Calculated properties

* amorphous Al2O3 with 7.2 OH per nm², bis(ethylcyclopentadienyl)ruthenium adsorbed on a full inhibitor layer of acetylacetone (enol) (bound by Hacac + OH* → C5H7O2* + H2O; 3.6 per nm²), less one molecule per cell,, 1.11 nm² cell: HSE06-D3(BJ)//r²SCAN+rVV10 (remark: not checked against measurements; one patch of a glass that a learned potential made; the slab has a lower form) energy change on adsorption of the intact molecule (negative if bound) -0.77 eV
* gas-phase dissociative electron attachment e⁻ + tBuNHNH2 → (CH3)3CNNH2 + H⁻, parent molecule: tert-butylhydrazine: CCSD(T)//ωB97X-D3(BJ) (remark: not checked against measurements) thermochemical reaction threshold ΔE(0 K) 2.68 eV
* disilicon dinitride oxide (Cmc2₁, No. 36), Fe incorporated on the Si sublattice (Fe_Si), charge 0, spin 2, about C1 symmetry, nucleus: Si with 1 O at 1.62 Å and 3 N at 1.71 to 1.73 Å, 2.98 Å from the atom with the most spin: DFT-HSE06 (remark: the isotropic part lacks core polarization) smallest-magnitude principal value of the ²⁹Si hyperfine tensor -4.51 MHz, ²⁹Si hyperfine parameter A2 (principal values ordered by magnitude) -4.90 MHz, largest-magnitude principal component of A(²⁹Si) -6.90 MHz
* silicon (Fd-3m, No. 227), (111) cleavage with Bi replacing Si atoms at the fracture plane, bismuth sheet concentration 1.95/nm², equivalent to 1 in every 4 primitive planar cells, neutral supercell, split at an interlayer distance of 2.36 Å: DFT-r2SCAN (remark: on a k-mesh that may miss the band edges) calculated band gap at a rigid opening of 2.2 Å 0.25 eV
* organosilica glass (SiCOH) with equimolar CH3 and Si (model composition Si₂₂C₂₂O₃₃H₆₆), reaction Si-CH3 + HCl → Si-Cl + CH4 of one molecule with one Si-CH3 bond, a single 1.85 Å bond, picked for its low product energy, between the attacked Si (bound to 2 O, 2 C) and the leaving C (bound to 3 H, 1 Si, angles to the bond 110°, 111°, 112°): PBE0-D3(BJ) on r²SCAN+rVV10 geometries (remark: barely checked against measurements; the glass is a bond-switching model; probably about 0.2 eV too low, to judge by coupled cluster on molecules) TS energy (relative to the isolated molecule and bare glass) 1.51 eV, ETS − E(lowest state of the molecule beside the bond) 1.43 eV
* niobium metal (Im-3m, No. 229), O interstitial defect (Oᵢ), energetically preferred site, O with 6 neighboring Nb, referenced to O₂ gas: RPBE on rescaled r²SCAN geometries (remark: the same calculation in r2SCAN missed its lab check on heats of solution) E_sol (no ZPE) -3.40 eV, ΔE_sol (with r2SCAN ZPE correction) -3.37 eV
* decomposition of surface-bound MoO₂ to surface-bound MoO and oxygen adatom on Mo(111): harmonic transition-state theory on r²SCAN+rVV10//rev-vdW-DF2 (remark: the same calculation in rev-vdW-DF2 missed its lab check on barriers) log₁₀ of the forward rate constant kf (s⁻¹) at 200 °C 0.0, log₁₀ of the forward rate constant kf (s⁻¹) at 300 °C 2.3, log₁₀ of the forward rate constant kf (s⁻¹) at 400 °C 3.9, log10(k_rev/s⁻¹) at 300 °C, per site at unit coverages 6.6
* orthorhombic Pca2₁ HfO₂, coherent (nucleation-free) switching through Pbcm, oxygen shifting across the cation planes, (001) film, -2% biaxial strain: RPA@r²SCAN on r²SCAN+rVV10 geometries (remark: not checked against measurements) ferroelectric switching energy barrier 181.8 meV per formula unit
* gas-phase ion-pair formation e⁻ + i-C3F7OCH3 → CH3OC(CF3)2⁺ + F⁻ + e⁻, parent molecule: heptafluoroisopropyl methyl ether: r²SCAN-D4//ωB97X-D3(BJ) (remark: not checked against measurements) thermochemical reaction threshold ΔE(0 K) 9.50 eV
* β-silicon nitride, vacancy–Ge complex (V_N–Ge_Si), 3-fold Si-coordinated N site, mean distance 1.73 Å, total magnetic moment 0 μB for q = +3 and 1 μB for q = +2: DFT-HSE06 (remark: one charge is never the lowest (negative U)) configuration-coordinate difference ΔQ between the q = +3 and q = +2 equilibrium geometries 6.40 amu^½ Å, largest atomic displacement between the +3 and +2 charge states 0.72 Å
* wurtzite ZnO co-doped with Li (16.7% of cation sites) and B (16.7% of cation sites), zero pressure, one Zn₃₂Li₈B₈O₄₈ SQS, single-domain state: DFT (LDA) (remark: not checked against measurements) C11 175 GPa, C12 94 GPa, C13 83 GPa, C33 159 GPa, C44 39 GPa
* ZnF₂(110), reaction Zn* + F* + CH3OH(g) → Zn(OCH3)* + HF(g) at a top Zn atom (originally bonded to 5 F), 1.65 nm² supercell: ωB97M-V//r²SCAN+rVV10 (remark: not checked against measurements) reaction energy of ligand uptake 0.00 eV